Simulation summary

trinickel aluminide (#221), I at a vacancy trap on the Ni sublattice, 11 Ni and 1 Al neighbouring I, after migration of one Al from its own sublattice to that of Ni by r2SCAN (remark: run without spin, though r2SCAN would give the crystal moments) -> energy quantum of the softest of the three localised iodine vibrations with the host held fixed 18 meV, energy quantum of the second-highest of the three localised iodine vibrations with the host held fixed 18 meV, vibrational quantum hν of I in a rigid host (stiffest of three modes) 21 meV